PBEsol gives Mo2Fe2N (P4/mmm, No. 123) a density of 9.327 g/cm³, a mean distance to the nearest neighbour of 2.057 Å, a lattice constant a of 3.749 Å, a lattice constant c of 4.023 Å and a mean distance from the Mo site to its first shell of neighbours of 2.616 Å.
PBEsol predicts that CdMnSSe (R3m, No. 160) (+2% (0001) biaxial strain) has a strain normal to the (0001) plane of -1.904 %.
WC gives rutile GeO2 (P42/mnm) (remark: without LO-TO splitting) a top optical phonon of 809 cm-1. Experimentally, GeO2 (P42/mnm) has a highest zone-centre phonon of 870 cm⁻¹ (rutile, B2g Raman).
PBEsol predicts that TaVN2 (P-6m2, No. 187) (at p = 6 GPa) has a density of states within about 0.2 eV of the Fermi level of 0.094 states/eV per atom.
PBE gives PtNi3GeSi3 (Pm) (-1.2% biaxial strain in the (001) plane) a lattice constant a of 5.284 Å, a lattice constant b of 3.411 Å, a lattice constant c of 5.885 Å, a density of 8.266 g/cm³, a mean distance to the nearest neighbour of 2.334 Å and a shortest distance from Si to its first shell of neighbours of 2.262 Å.
EAM (force field) predicts that Fe2Ni (P-3m1, No. 164) (-3.6% (0001) biaxial strain) has a volume of 10.4 Å³/atom.
HSE06@PBE predicts that CsRbLi4Cl6 (C2/m, No. 12) (-0.5% (001) biaxial strain) has a calculated smallest direct gap of 6.447 eV.
PBEsol gives PdNi3Si4 (Pm, No. 6) a density of 6.540 g/cm³, a mean distance to the nearest neighbour of 2.298 Å, a lattice constant a of 5.249 Å, a lattice constant b of 3.353 Å, a lattice constant c of 5.697 Å and a β of the conventional cell of 90.27 °.
r²SCAN+rVV10 gives rock-salt lead monoselenide (Fm-3m, No. 225) (remark: without LO-TO splitting) a top optical phonon of 53 cm-1. In the lab, PbSe (Fm-3m) shows a zone-centre TO phonon of 44 cm⁻¹ (NaCl type, 77 K).
PBEsol gives Bi2SbSe3 (P-3m1) an energy of formation of -0.16 eV/atom.
PBE predicts that Ba3Mg2Bi3 (P-4m2, No. 115) has a density of states within about 0.2 eV of the Fermi level of 0.390 states/eV per atom.
rSCAN gives CoNi4Si10 (I4/m, No. 87) (+4.5% shear deformation between [001] and [100]) a density of states within about 0.4 eV of the Fermi level of 0.210 states/eV per atom.
PBE gives GaAlN2 (Cm) a lattice constant a of 11.65 Å, a lattice constant b of 3.173 Å, a lattice constant c of 7.522 Å, a density of 4.626 g/cm³, a mean distance to the nearest neighbour of 1.918 Å and a β of the conventional cell of 105.0 °.
rSCAN gives Ba3Zr2HfO9 (P-3m1, No. 164) a calculated band gap of 3.83 eV.
PET-MAD-S 1.6 (machine-learned potential) gives NbW4 (C2/m, No. 12) a shear modulus (Hill average) of 107.4 GPa and a Young's modulus (Hill average) of 274.9 GPa.
rigid-ion Morse (force field) gives Sn3GeO8 (Cmmm, No. 65) (uniaxial [001] strain of -3%, laterally clamped) an energy relative to the unstrained cell of 15.14 meV/atom and a uniaxial stress, positive in tension of -14.87 GPa.